Computed values

According to DFT (LDA), Co3Hf2Mn (R-3m) (-1.5% (0001) biaxial strain, out-of-plane dimension fixed) has a calculated band gap of 0.00 eV.
At the DFT-HSE06 level, AgInSn (F-43m) (constrained to the CuInSn lattice) shows a calculated band gap of 0.00 eV.